With hybrid DFT (HSE06), we obtain for Mo2O8SmTl (space group P4/nnc, tetragonal) (remark: 4f levels left out) a theoretical least direct gap of 4.58 eV.
Calculations on AsLaO3 (space group P21/m, monoclinic) with hybrid DFT (HSE06) yield a theoretical least direct gap of 3.96 eV.
Calculations on CaGa3LaO7 (space group Cmm2, orthorhombic) with hybrid DFT (HSE06) yield a theoretical least direct gap of 4.99 eV.
Calculations on LaO4Ta (space group C2/c, monoclinic) with hybrid DFT (HSE06) yield a theoretical least direct gap of 5.87 eV.
Calculations on C3Sc4 (space group R-3m, rhombohedral) with hybrid DFT (HSE06) yield a theoretical least direct gap of 0.69 eV.
With hybrid DFT (HSE06), we obtain for ZnSnN2 (space group Pmc21) a theoretical least direct gap of 1.31 eV and a theoretical band gap with spin-orbit coupling of 1.31 eV.
Calculations on GaHf3Ni4Sn3Ta (space group P-42m, tetragonal) with hybrid DFT (HSE06) yield a theoretical least direct gap of 0.61 eV and a theoretical band gap with spin-orbit coupling of 0.55 eV.
With hybrid DFT (HSE06), we obtain for O7P2Sn (space group P-1, triclinic) a theoretical least direct gap of 6.43 eV and a theoretical band gap with spin-orbit coupling of 6.36 eV.